[r2SCAN] La2Ta3NbRu6 [I4mm] (remark: doubtful: the cell and its end members may not have kept one structure): enthalpy of mixing ΔH_mix from the P4/mmm end members LaNb2Ru3 and LaTa2Ru3 = -1.807 meV/atom